Simulation summary

r²SCAN+U gives VMg$_5$O$_6$ (C2/m) a theoretical density of 3.93 g/cm³ and a signed distance to the hull of all other phases (positive above) of 10 meV per atom.

r²SCANh predicts that BiIn$_2$P (I$\bar{4}$2d) has a theoretical density of 6.26 g/cm³ and a signed distance to the hull of all other phases (positive above) of 43 meV per atom.

r²SCAN predicts that MoZnSrF$_7$ (P2$_1$/c) has a theoretical density of 4.83 g/cm³, a signed distance to the hull of all other phases (positive above) of 29 meV per atom and an E$_{coh}$ of 4.56 eV/atom.

r²SCAN+rVV10 predicts that Sc$_3$YO$_6$ (P2$_1$/m) has a theoretical density of 4.65 g/cm³, a signed distance to the hull of all other phases (positive above) of 29 meV per atom and an E$_{coh}$ of 7.30 eV/atom.

r²SCAN gives Zn$_{12}$Ni$_5$Y$_2$ (R$\bar{3}$m) a theoretical density of 7.64 g/cm³, a signed distance to the hull of all other phases (positive above) of 34 meV per atom, an E$_{coh}$ of 2.90 eV/atom and an electronic density of states at the Fermi level N(E$_F$) of 0.51 per eV per atom.

r²SCAN gives OsZr$_6$Sb$_2$ (P$\bar{6}$2m) a theoretical density of 8.27 g/cm³, a signed distance to the hull of all other phases (positive above) of -7 meV per atom, an E$_{coh}$ of 5.91 eV/atom and an electronic density of states at the Fermi level N(E$_F$) of 0.92 per eV per atom.

r²SCAN gives Re$_4$Ca$_3$Ge$_4$ (I$\bar{4}$3m) a theoretical density of 8.29 g/cm³, a signed distance to the hull of all other phases (positive above) of 299 meV per atom, an E$_{coh}$ of 4.85 eV/atom and an electronic density of states at the Fermi level N(E$_F$) of 0.42 per eV per atom.

r²SCAN predicts that AlHf$_3$C (Cmcm) has a theoretical density of 11.03 g/cm³, a signed distance to the hull of all other phases (positive above) of -10 meV per atom, an E$_{coh}$ of 6.74 eV/atom and an electronic density of states at the Fermi level N(E$_F$) of 0.48 per eV per atom.